DFT results

r2SCAN + Boltzmann transport with a constant mean free path run on cubic TiBe (Pm-3m, cubic), cell and coordinates from the r²SCAN meta-GGA (remark: this method missed its lab check) finished: Hall carrier concentration n_H at 295 K (from the magnitude of the mean R_H) = 0.433 ×10²² cm⁻³, Hall mobility μ_H at 295 K per nanometer of mean free path = 4.83 cm²/Vs
ωB97M-V/SMD//B3LYP-D4 with no outer waters run on aqueous [Zn(C2H4NO2)(H2O)4]⁺, octahedral, singlet, ligand bound by 1 O on N and 1 carbonyl O, protonated at amide N; ligand, in any protonation state: acetohydroxamate finished: Wiberg bond order from Zn to the ligand's O on N = 0.16, Wiberg bond order from Zn to the ligand's carbonyl O = 0.13, minimum Zn–water Wiberg bond order = 0.09, largest Zn–water Wiberg bond order = 0.11
DFT-HSE06 run on alpha-AlF3 (R-3c), Zn on Al's site (remark: a lower state may be missing; the host's gap may be too narrow; not checked against measurements) finished: (1+/0) defect level above the top of the valence band = 0.45 eV, (1+/0) defect level below the bottom of the conduction band = 10.08 eV, (0/1−) defect level above the top of the valence band = 1.81 eV, (0/1−) defect level below the bottom of the conduction band = 8.72 eV
DD-RSH-CAM run on rhombohedral germanium telluride, substitutional Sn on the Ge site (remark: this method missed its lab check) finished: stable dopant charge state q (the only one) = 0.00 e
r2SCAN-D4/SMD//B3LYP-D4 run on aqueous-phase reaction in which peroxyacetic acid oxidizes the Si–H bond of the silicon model cluster Si(SiH3)3–H, microsolvated by 3 additional waters, 1 mol/L etchant, concerted oxidation (remark: this method missed its lab check; B3LYP-D4 and ωB97M-V disagree, so the saddle may be misplaced) finished: Δ‡G at 25 °C (greatest increase from the reactants or any preceding local minimum) = 76.6 kJ/mol, log10(k_Eyring/s⁻¹) per bond at 25 °C with 1 mol/L etchant = -0.6
r2SCAN+rVV10 run on Ga3≡N• dangling bond near the Si3N4/polar Al0.25Ga0.75N interfaces, 0.9 Å into the Al0.25Ga0.75N from interface 2, the N face, (000-1), of Al0.25Ga0.75N against Si3N4, total charge 0, reaction: N• + H2 → N-H + H (remark: one path at one site in one model; the released atom ends up bonded, not free; not checked against measurements) finished: reverse activation energy = 1.06 eV
r2SCAN+rVV10 run on bare Mo(110) surface, reaction F* + H* → HF (ligand's removal by adsorbed hydrogen; following HF → F* + H*), 1.12 nm² surface cell (remark: not checked against measurements) finished: activation energy E_a = 2.00 eV, barrier for the back reaction of the adsorbed products = 0.12 eV, overall energy barrier including desorption (largest rise from any state to a later one) = 2.30 eV
rev-vdW-DF2 run on otherwise H-passivated Si(001)-(2×1) surface, band of the Si-Si stretch of SiH2 bonded to two Si (mixed with the Si-Si stretch of SiH3 bonded to Si; motion of the slab's own bonds; one mode per cell) at the reacting site after the step Si2H6(g) → Si2H5* + H* (at the two atoms of one dimer (bare Si and bare Si)), cell area 2.4 nm² (remark: the product may have lower forms) finished: ν̃_harm = 457 cm^-1
DFT-PBEsol run on Lu/Nb co-substituted HfO2 (monoclinic, P21/c) with cation fractions of 12.5% and 12.5%, respectively, zero pressure, one Hf24Lu4Nb4O64 SQS (remark: not checked against measurements) finished: smallest pseudocubic lattice constant = 5.103 Å, middle pseudocubic lattice parameter = 5.184 Å, long-axis lattice parameter of the pseudocubic cell = 5.275 Å
ωB97X-D3(BJ) run on gaseous IrCp(C2H4)2⁻, doublet, anion of: (cyclopentadienyl)bis(ethylene)iridium (remark: the ion is at best metastable) finished: min. Ir-C distance (centre to ligand) = 2.066 Å, max. central atom-ligand distance d(Ir-C) = 2.784 Å, C2H4-Ir-C2H4 angle = 100 degrees, smallest C2H4-Ir-Cp angle = 128 degrees, largest C2H4-Ir-Cp angle = 131 degrees
ωB97M-V//r2SCAN+rVV10 run on amorphous HfO2 surface bearing 6.7 OH groups per nm², reaction [C6H6N]* + Hf(MeCp)2Me(OMe) → Me* + [C6H6N]Hf(MeCp)2(OMe) (Hf(MeCp)2Me(OMe) = methoxo(methyl)bis(methylcyclopentadienyl)hafnium) at a full inhibitor layer of aniline (bound by aniline + OH* → C6H6N* + H2O; 4.2 per nm²), 1.19 nm² supercell (remark: not checked against measurements; one patch of a glass that a learned potential made) finished: final-state energy with products adsorbed, relative to reactants at infinite separation = -0.69 eV, reaction energy to the fully separated products, referenced to the separated reactants = 0.44 eV
PBE0-D3(BJ)//ωB97X-D3(BJ) run on gas-phase dissociative ionization e⁻ + HfCp(OMe)2 → Hf(OMe)2 + Cp⁺ + 2 e⁻ (remark: not checked against measurements) finished: reaction threshold energy from thermochemistry at 0 K = 12.50 eV
r2SCAN+rVV10 run on initially bare Ni(100), after adsorbing 12.5 N per nm², 0.96 nm² cell (remark: a lower structure may exist; a rebuilt layer, which a real surface needn't reach; its electronic state is in doubt; the slab may be too thin) finished: mean Bader charge of added N bonded to 5 Ni = -1.12 e, mean N-Ni bond length for added nitrogen bonded to 5 Ni = 1.815 Å
DFT-r2SCAN run on a-InGaZnO (In:Ga:Zn = 10:1:1), In atom (bonded to 5 O at 2.05 to 2.29 Å), non-defective cell, melt-quench realization 3 (remark: such values missed their lab check, which had only other elements; a learned potential made the glass; the sign means little, as η is near 1) finished: ¹¹⁵In quadrupolar coupling constant C_Q = -269 MHz, electric-field-gradient (EFG) asymmetry η = 0.93
r2SCAN-D4/SMD//B3LYP-D4 with 12 explicit outer waters run on C3H4N2 binding to [Ru(C3H4N2)(H2O)5]³⁺ in water (giving [Ru(C3H4N2)2(H2O)4]³⁺ + H2O), ligand, in any protonation state: imidazole (remark: the same calculation in ωB97M-V/SMD missed its lab check; the method's mean absolute error on like measurements is 1.9 log units) finished: log K for binding at 25 °C = 9.3
DFT-r2SCAN run on InGaZnO4 quenched into the amorphous state at 3 K ps⁻¹, O atom (bonded to 2 In and 1 Ga; 3.42 Å from the defect) at an O vacancy (charge 0; the missing O was bonded to 1 In and 2 Ga; nearest metals Ga at 1.5 Å, Ga at 1.7 Å, In at 2.4 Å, In at 3.2 Å and Ga at 3.6 Å) (remark: not checked against measurements; a learned potential made the glass; with the core hole its sign may differ) finished: O 1s binding energy shift without final-state effects, relative to the O average in the defect-free film = -0.30 eV, initial-state ΔBE(O 1s) vs. the same atom without the defect = 0.11 eV
PBEsol on rescaled r2SCAN geometries run on VSi2 (P6222), free-standing 0.21 nm thick (0001) film, 1 atomic layer, 300 K, current along [10-10] (remark: not checked against measurements) finished: ballistic electrical conductance per unit transverse length = 3.25 G₀/nm, ballistic conductance per unit area = 1.20 ×10¹⁵ S/m², (G_bal/A)/(G_bal/A)_bulk = 2.82, conductivity normalised by its bulk value at the same constant τ = 8.59, relative contribution of the majority spin channel to the total ballistic conductance = 49 %
PBEsol + Boltzmann transport with a constant mean free path run on monoclinic Ba3Ge2N2 (P21/m, monoclinic), after r2SCAN structural relaxation, unit cell with b < a < c (remark: the same calculation in r2SCAN missed its lab check; without dispersion, so weakly bound layers or chains may lie too far apart; a component's sign depends on the scattering that is assumed; so anisotropic that a polycrystal's value can lie far from the mean; numerically unsure, as it hardly conducts in one direction) finished: ordinary ⟨R_H⟩ (295 K, B → 0, orientation average) = -9.29 ×10⁻¹⁰ m³/C
DFT-r2SCAN run on Si3Ge (P-4m2) with Al on 0.694% of the Si sites (2.5×10²⁰ cm⁻³), ordered alloy, periodic array of neutral dopants, site beside 2 Si and 2 Ge, at the undoped r2SCAN lattice, site symmetry mm2, no spin-orbit coupling (remark: not checked against measurements; another form is close in energy, and other methods may prefer it) finished: depth of E_F below the valence-band edge for rigid undoped-host bands with the same hole count = 0.147 eV, rigid-band DOS at E_F of the host at the same p-type carrier concentration = 2.9e+21 per eV per cm³
r2SCAN with HSE06 band edges + a polaron self-interaction correction run on HfSiO4 (I41/amd), In on Hf's site, in the growth that favours it most, with chemical potentials relative to the elements of -2.98 eV for In and -9.33 eV for Hf (remark: not checked against measurements) finished: formation energy at the VBM for charge state 0 = 2.48 eV
PBEsol ΔSCF on r2SCAN+rVV10 geometries run on amorphous Si3N4 slab terminated by NH2 (4.3 nm⁻²) and NH (4.3 nm⁻²), C atom (bonded to 3 H and N; one of 8 alike) of intact adsorbed Ti(NMe2)4, areal coverage of 0.86 per square nanometer (remark: not checked against measurements; one small patch, and a learned potential made the glass; the surface is metastable, as it has a lower form; partly dissociated, with a bond stretched by over 18%; a bond of the surface opens) finished: C 1s BE shift (ref. C bonded to 3 H and N in TDMAT gas) = -0.92 eV
ωB97X-D3(BJ) run on gaseous InH2F⁻, doublet, anion of: fluorodihydridoindium finished: net Hirshfeld charge on the In atom = -0.06 e, Hirshfeld charge per H atom = -0.23 e, net Hirshfeld charge on the F atom = -0.49 e, Hirshfeld ρ_s(In) = 0.80, Hirshfeld atomic spin population of each H = 0.08, Hirshfeld ρ_s(F) = 0.04
DFT-HSE06 run on aluminum antimonide (AlSb), Mo interstitial (remark: a lower state may be missing; this method missed its lab check) finished: lower end of the stable charge-state range = 0.00 e
CCSD(T)//ωB97X-D3(BJ) run on gas-phase dissociative ionization e⁻ + GeH3(vinyl) → GeH2(vinyl)⁺ + H + 2 e⁻ (remark: not checked against measurements) finished: reaction threshold energy from thermochemistry at 0 K = 10.71 eV